Task: estimate the transition-state theory on ωB97M-V//r2SCAN+rVV10 result for the reaction C4H11O3Si* + H2O → Si(nBu)(OH)3 + OH* at a full inhibitor layer of butyltrihydroxysilane (bound by Si(nBu)(OH)3 + OH* → SiC4H11O3* + H2O; 4.2 per nm²) on a-HfO₂ slab with 6.7 surface OH per nm² (cell footprint 1.19 nm², gas pressure set to 10 Pa) (remark: r2SCAN+rVV10 missed its lab check on layers' densities and losses; a higher saddle may lie on the way; a lower path may exist; one patch of a glass that a learned potential made; the reference surface relaxed to a lower form).
Answer: Arrhenius Ea of the reaction from the adsorbed state at 250 °C 1.06 eV, log10 of the rate constant from the adsorbed state in s⁻¹ at 250 °C 2.1, common logarithm of the rate coefficient for the reverse process (per second) at 250 °C 8.9 and log10 γ (γ = reaction probability per collision) at 250 °C -8.6